First-principles data

PBEsol predicts that RaMnTeO6 in P312, trigonal has a hole eff. mass (directional harmonic avg.) of 3.029 mₑ, an isotropic shear modulus μ (Hill approximation) of 42.87 GPa, an aggregate Young's modulus Y (VRH) of 112.5 GPa, an elastic modulus C11 of 199.7 GPa, an elastic modulus C12 of 93.04 GPa and an elastic modulus C13 of 56.27 GPa.
HSE06 gives Ag3PO4 in P-43m a calculated min. direct gap of 2.921 eV.
PBEsol predicts that Mg4ZnS5 in R3m, rhombohedral has a volumetric mass density of 2.455 g/cm^3, an avg. NN distance rNN of 2.405 Å, a lattice constant a of 3.948 Å, a length of lattice vector c of 48.53 Å and an average distance from the S site to its 4 nearest neighbors of 2.421 Å.
r2SCAN predicts that rutile magnesium fluoride (+3% biaxial strain in the (110) plane, other dimensions held) has a strain energy per atom of 15.63 meV/atom and a mean in-plane normal stress in the tension-positive convention of 7.154 GPa.
HSE06+D3(BJ) predicts that SbI2 in C2/m has a volume per atom of 36.6 A^3/atom.
r2SCAN predicts that Hf2PtNiSi4 in Pm (-1.5% biaxial strain in the (001) plane) has a longest Hf bond length in the first coordination shell of 3.682 Å and a strain perpendicular to the (001) plane of 1.969 %.
HSE06 gives ScCsSe2O8 in P-3m1, trigonal a lattice constant a of 5.528 Å, a length of lattice vector c of 8.785 Å, a volumetric mass density of 3.312 g/cm^3 and an avg. NN distance rNN of 1.807 Å.
PET-MAD-S 1.6 (machine-learned potential) gives Mg2AuGaSe4 in I-42m, tetragonal a ΔEf of -0.91 eV per atom.